{"compound": "Ba3Al5", "space_group": "P6_3/mmc, No. 194", "system": "v_Ba^{0} (14-fold site), 32-atom simulation cell, Al-rich chemical potentials", "method": "MS-B86bl", "remark": "doubtful: it includes the strain energy of another functional's geometry", "energy of formation [eV]": 1.4}
{"compound": "Zn2Mo3O8", "space_group": "P6_3mc, No. 186", "system": "Mn_Zn (6-fold site), substitution level 1/4", "method": "PBEsol", "remark": "doubtful: this method may have relaxed the cell to another structure than the given one", "substitutional energy [eV]": 0.0}
{"compound": "(100)-oriented Cs3AgF4 surface", "space_group": "Immm, No. 71", "system": "8.1 Å thin film", "method": "PBEsol", "ionization potential (IP) [eV]": 3.0}
{"compound": "NbNiGe", "space_group": "I4/mmm, No. 139", "system": "Sb_Ge, substitution level 1/10", "method": "PBEsol", "DOS within ~0.4 eV of EF [states/eV per atom]": 0.636}
{"compound": "α-SrCN2", "system": "Pb_Sr, substitution level 1/8", "method": "r2SCAN-L", "remark": "doubtful: it includes the strain energy of another functional's geometry", "substitutional energy [eV]": 3.9}
{"compound": "CoPdAu2In", "space_group": "P3m1, No. 156", "system": "Ag_In, substitution level 1/6", "method": "HSE06", "remark": "doubtful", "substitutional energy [eV]": 1.1}
{"compound": "TaNb4Ti2C7", "space_group": "R-3m, No. 166", "method": "AM05", "remark": "doubtful: it includes the strain energy of another functional's geometry", "formation energy [eV/atom]": -0.7}
{"compound": "(100)-oriented CuIn2AsS2 surface", "space_group": "I-4m2, No. 119", "system": "10.2 Å thin film", "method": "rev-vdW-DF2", "remark": "doubtful: it includes the strain energy of another functional's geometry", "specific surface energy [J m-2]": 0.6}
{"compound": "(110)-oriented MoPd8 surface", "space_group": "I4/mmm, No. 139", "system": "5.8 Å thin film", "method": "r2SCAN", "DOS within ~0.2 eV of EF [states/eV per atom]": 0.757}
{"compound": "(010)-oriented Y4AlCl5 surface", "space_group": "C2/m, No. 12", "system": "5.6 Å thin film", "method": "PET-MAD-S 1.6 (machine-learned potential)", "specific surface energy [J m-2]": 0.8}
{"compound": "Pd2InS3", "space_group": "P-3m1, No. 164", "system": "C_S, substitution level 1/18", "method": "PBEsol", "DOS within ~0.4 eV of EF [states/eV per atom]": 0.343}
{"compound": "Sb4S2SeTe3", "space_group": "Cm, No. 8", "system": "isolated sheet, N = 2 layers", "method": "r2SCAN+D3(BJ)", "directionally averaged hole effective mass (harmonic mean) [mₑ]": 0.649}